{"formula": "silicon (100) surface in the 2×1 reconstruction with one bromine atom at each end of every dimer", "case": "etch step (*Si)2(*SiBr)SiBr + H2O(g) → (*Si)2(*SiBr)Si(OH) + HBr(g) (H2O replacing Br), supercell cross-section 1.18 nm²", "xc": "r2SCAN+rVV10", "equilibrium length of the product's new Si-O bond [angstrom]": 1.64}